Calculated properties

With B3LYP-D4/C-PCM, we obtain for the intermediate in the aqueous cleavage of the In-O bond of InCl<sub>2</sub>(H<sub>2</sub>O)-OIn(OH)<sub>2</sub>(H<sub>2</sub>O) (a cluster model of In<sub>2</sub>O<sub>3</sub>) by HF with H<sub>3</sub>O⁺ (3 further explicit waters, etchant at 1 mol/L, its parts already together, a path on which the metal first binds the new group; at this point: with the bond whole and a new group other than water on the metal) a distance between the central In and the leaving O of 2.167 Å, a d(In–F) of the new bond of 2.121 Å and a bond angle between the newly attached and departing groups of 97 °.
Calculations on aluminum on the hafnium site next to titanium on the hafnium site in HfZrO<sub>4</sub> (Pc) (polar orthorhombic phase, Hf and Zr in alternate (001) planes, charge -2, spin 1/2, about C1 symmetry, nucleus: Ti with 6 O at 1.98 to 2.19 Å, part of the defect and with the most spin) with r2SCAN on HSE06 geometries (remark: not checked against measurements) yield a ⁴⁷Ti QCC of 38.9 MHz.
With LAK on r2SCAN geometries, we obtain for an O atom (bonded to 3 In; 3.50 Å from the defect) at an O vacancy holding one H (charge +1; as H on metal; the missing O was bonded to 3 In; nearest metals In at 2.1 Å, In at 2.3 Å, In at 2.4 Å, Zn at 3.1 Å and In at 3.8 Å) in amorphous In-Zn-O with In:Zn = 5:1 (remark: such values missed their lab check; a learned potential made the glass) a nuclear quadrupole coupling constant C_Q of ¹⁷O of 2.65 MHz.
With r2SCAN+rVV10, we obtain for an F atom (bonded to C) of intact adsorbed CH2F2 on bare α-Al2O3(0001) (coverage 0.73 per nm²) a bonded F–C distance of 1.33 Å and a height along the surface normal, measured from the adsorbate-free slab's topmost heavy atom of 3.8 Å.